{"formula": "isolated Fe adatom at the A-type step (square microfacet) of Os(0001)", "xc": "r2SCAN+rVV10", "remark": "this method missed its lab check on barriers", "terrace hopping barrier, upper terrace [eV]": 0.287, "barrier to adatom hopping along the ascending step edge, on the lower terrace side [eV]": 0.828, "downhill hopping barrier across the step, from the upper edge [eV]": 0.574, "ΔE_ES for the hopping mechanism, E_TS(descent) − E_TS(terrace) [eV]": 0.353}